Calculated properties

formula & system & functional & remark & total boron spin population [electrons] & total carbon spin population [electrons] & total sulfur spin population [electrons] & total silicon spin population [electrons] \\
\hline
4H-SiC & complex of a S-for-C substitution and a B-for-Si substitution, 4H, charge state 0, spin 1/2, hh configuration on C and Si sites, near-Cs symmetry & HSE06 hybrid DFT & the cell is far too small for this state; sensitive to the k-mesh & 0.00 & 0.25 & 0.02 & 0.73 \\